Calculated properties

crystal, symmetry, functional, result
W3MoSe6S2, P3m1, r²SCAN+rVV10, closest W–S contact distance 2.43 Å; closest Mo–Se contact distance 2.52 Å; closest W–Se contact distance 2.52 Å
Ni2IrZn3, P-3m1, r²SCAN, closest Ni–Zn contact distance 2.44 Å; closest Ir–Zn contact distance 2.53 Å
Mg2NiAu, P4/mmm, r²SCAN, closest Mg–Au contact distance 2.74 Å; closest Mg–Ni contact distance 2.74 Å
Hf2Fe3Sn, P6_3/mmc, r²SCAN, NN Fe–Fe separation 2.39 Å; closest Fe–Sn contact distance 2.63 Å; closest Hf–Fe contact distance 2.99 Å
Na2Li2PaS4, C2/m, r²SCAN, closest Li–S contact distance 2.42 Å; closest Pa–S contact distance 2.75 Å; closest Na–S contact distance 2.86 Å
In8GaBi2, C2/m, r²SCAN, closest In–Ga contact distance 2.80 Å; NN In–In separation 3.03 Å; closest In–Bi contact distance 3.18 Å
ordered Cs1.5Rb0.5Po, P-4m2, r²SCAN+rVV10, closest Cs–Po contact distance 3.84 Å; closest Rb–Po contact distance 3.84 Å
Hf4IrCu, P4/mmm, r²SCAN, closest Hf–Ir contact distance 2.82 Å; closest Hf–Cu contact distance 2.84 Å
Ni14CuGe, Amm2, r²SCAN, closest Ni–Ge contact distance 2.46 Å; NN Ni–Ni separation 2.46 Å; closest Ni–Cu contact distance 2.47 Å
Ti6RhGa, Amm2, r²SCAN, closest Ti–Rh contact distance 2.68 Å; NN Ti–Ti separation 2.71 Å; closest Ti–Ga contact distance 2.72 Å
C2H7CuNO6P2, P2_1/c, r²SCAN+rVV10, closest H–O contact distance 1.02 Å; closest N–H contact distance 1.03 Å; closest H–C contact distance 1.09 Å; closest P–O contact distance 1.50 Å; closest Cu–O contact distance 1.93 Å
CsLaVSe4, P21/m, r²SCAN+rVV10, closest V–Se contact distance 2.29 Å; closest La–Se contact distance 3.04 Å; closest Cs–Se contact distance 3.57 Å
Mg2NiAuN, P4/mmm, r²SCAN, closest Ni–N contact distance 1.83 Å; closest Mg–N contact distance 2.17 Å; closest Mg–Au contact distance 2.83 Å
Na2CuAuBr6, P1, r²SCAN+rVV10, closest Cu–Br contact distance 2.33 Å; closest Au–Br contact distance 2.49 Å; closest Na–Br contact distance 2.84 Å
LaRhSn2, Cmcm, r²SCAN, closest Rh–Sn contact distance 2.55 Å; closest La–Sn contact distance 3.46 Å
Rh3CuAl2, P4/mmm, r²SCAN, closest Rh–Al contact distance 2.52 Å; closest Rh–Cu contact distance 2.59 Å
KMo2S4, P2, r²SCAN, closest Mo–S contact distance 2.37 Å; closest K–S contact distance 3.10 Å
Ca3Au8Ga3, C2/m, r²SCAN, closest Au–Ga contact distance 2.49 Å; closest Ca–Au contact distance 3.06 Å
Ac2NpN2Te2, C2/m, r²SCAN+rVV10, closest Np–N contact distance 2.07 Å; closest Ac–N contact distance 2.57 Å; closest Np–Te contact distance 3.17 Å
Ti4Mo2Au3C3, C2/c, r²SCAN, closest Mo–C contact distance 2.04 Å; closest Ti–C contact distance 2.09 Å; closest Ti–Au contact distance 2.83 Å
Ac2PaN4, Pbam, r²SCAN, closest Pa–N contact distance 2.18 Å; closest Ac–N contact distance 2.56 Å
Rb3Sc(BO3)2, P-3m1, r²SCAN, closest B–O contact distance 1.39 Å; closest Sc–O contact distance 2.15 Å; closest Rb–O contact distance 2.79 Å
AlSeBr7, Pc, r²SCAN+rVV10, closest Al–Br contact distance 2.30 Å; closest Se–Br contact distance 2.34 Å
Ni2IrGa3, P4/mmm, r²SCAN, closest Ni–Ga contact distance 2.49 Å; closest Ir–Ga contact distance 2.62 Å